1. Si(100)-(2×1) with Cl-saturated dimers (1 Cl on each dimer Si), recoil ejection of Cl from the surface, kick 25° from the outward normal at a random open azimuth to the Cl atom, which has 1 Cl-Si bond to the surface and is outermost, 1.18 nm² cell at 0 K, one trajectory after a recoil of 5.119 eV: r2SCAN molecular dynamics maximum restoring force F_max on Cl 2.63 eV/Å, height of the Cl atom above its initial position when the force peaks 0.46 Å, ejection angle from the surface normal as the Cl clears the surface 28 degrees, parallel kinetic energy E_∥ of Cl on clearing the surface 0.13 eV, kinetic energy of the substrate when Cl clears the surface 0.32 eV, maximum substrate atom displacement at the moment of Cl escape 0.28 Å
2. Cu(100), with half a layer of Cl in fourfold hollows (c(2×2)), recoil ejection of Cl from the surface, one trajectory with 3.755 eV imparted along the outward normal to the topmost atom, Cl, held to the surface by 4 Cl-Cu bonds, 1.01 nm² surface cell at 0 K: r2SCAN molecular dynamics (remark: the fragment may still share charge with the slab where its flight was stopped) maximum restoring force F_max on Cl 1.70 eV/Å, height of the Cl atom above its initial position when the force peaks 0.67 Å, ejection angle from the surface normal as the Cl clears the surface 0 degrees, parallel kinetic energy E_∥ of Cl on clearing the surface 0.00 eV, kinetic energy of the substrate when Cl clears the surface 0.10 eV, maximum substrate atom displacement at the moment of Cl escape 0.15 Å